Relaxed structures from a DFT study of (2,4-dimethylpentadienyl)(ethylcyclopentadienyl)ruthenium adsorbed on Si0.5Ge0.5(100)-(2×1), with one H on each dimer atom

They can include metastable forms and reference structures, such as a clean host or a free molecule. Learned potentials proposed many of the starting structures, and made any amorphous part.

A slab (C14Ge28H44RuSi28), relaxed in r2SCAN+rVV10 with the first 32 atoms held:
115
Lattice="11.0667 0 0 0 11.0667 0 0 0 35" pbc="T T F"
H 3.598 0.842 5.015
H 9.121 0.841 5.006
H 4.704 1.916 5.021
H 10.257 1.954 5.036
H 0.807 3.582 5.037
H 6.372 3.599 5.017
H 1.93 4.685 5.029
H 7.483 4.721 5.046
H 9.133 6.326 5.044
H 3.584 6.371 5
H 4.724 7.489 5.036
H 10.237 7.505 5.044
H 0.831 9.102 5.049
H 6.342 9.119 5.042
H 1.928 10.234 5.017
H 7.467 10.225 5.018
Ge 2.767 0 5.959
Ge 8.3 0 5.959
Si 0 2.767 5.959
Ge 5.533 2.767 5.959
Ge 2.767 5.533 5.959
Si 8.3 5.533 5.959
Si 0 8.3 5.959
Si 5.533 8.3 5.959
Si 1.383 1.383 7.343
Ge 6.917 1.383 7.343
Si 4.15 4.15 7.343
Ge 9.683 4.15 7.343
Si 1.383 6.917 7.343
Si 6.917 6.917 7.343
Ge 4.15 9.683 7.343
Ge 9.683 9.683 7.343
Si 2.728 2.805 8.675
Si 0.053 5.511 8.702
Ge 5.537 5.531 8.723
Ge 2.759 8.275 8.742
Si 8.26 8.3 8.688
Si 5.551 11.044 8.714
Ge 0 0.044 8.76
Ge 8.334 2.741 8.787
Ge 4.123 1.383 9.985
Ge 9.669 6.898 9.985
Si 1.377 4.131 10.135
Si 6.937 4.163 10.066
Si 1.404 9.703 10.052
Si 9.72 1.4 10.227
Ge 4.17 6.918 10.225
Ge 6.905 9.661 10.169
Ge 5.538 2.771 11.369
Si 8.286 5.545 11.361
Ge 11.065 8.322 11.351
Si 2.777 11.054 11.357
Si 0.047 2.767 11.574
Ge 2.742 5.49 11.622
Ge 8.342 11.055 11.624
Si 5.543 8.3 11.652
Si 1.467 1.292 12.816
Ge 9.648 4.239 12.846
Si 4.085 9.772 12.846
Ge 6.836 1.428 12.929
Si 6.999 6.833 12.859
Ge 1.3 6.994 12.924
Si 9.789 9.609 12.889
Ge 4.24 4.076 12.96
Si 5.005 0.45 14.117
Ge 3.268 2.172 14.148
Ge 7.799 3.308 14.146
Si 6.093 5.056 14.123
Si 10.544 6.053 14.126
Ge 8.818 7.794 14.113
Ge 2.255 8.892 14.125
Si 0.504 10.601 14.054
H 0.152 11.009 15.448
H 5.356 0.036 15.509
H 5.783 5.418 15.536
H 10.914 5.64 15.511
H 8.406 8.214 15.531
H 2.83 2.491 15.588
H 8.205 2.958 15.59
H 2.617 8.58 15.581
H 3.657 6.288 15.759
H 4.945 7.575 15.906
H 3.067 4.762 16.534
C 3.366 5.798 16.68
H 7.858 6.016 16.68
C 5.278 7.79 16.915
H 6.298 8.167 16.951
H 9.471 6.479 17.221
H 8.879 4.848 17.528
C 8.587 5.899 17.485
H 6.518 4.038 17.709
C 2.655 6.502 17.698
H 0.552 6.14 17.885
C 4.399 8.349 17.893
C 3.129 7.76 18.18
Ru 4.698 6.254 18.323
H 4.609 10.443 18.286
H 1.56 4.785 18.368
C 1.481 5.873 18.397
C 6.107 4.593 18.538
C 8.007 6.375 18.807
H 7.882 7.463 18.792
C 4.855 9.489 18.764
H 5.938 9.462 18.893
H 4.226 3.471 19.026
H 2.586 8.186 19.019
C 4.896 4.289 19.245
C 6.703 5.735 19.162
H 1.402 6.192 19.438
H 8.721 6.167 19.613
H 4.386 9.47 19.749
C 5.86 6.126 20.242
C 4.751 5.235 20.301
H 6.038 6.966 20.898
H 3.943 5.271 21.016
